First-principles data

| formula | symmetry | theory | distance to the next valence band [eV] |
|---|---|---|---|
| monoclinic C10H13ClN2O4S | C2/m | r2SCAN+rVV10 | 0.26 |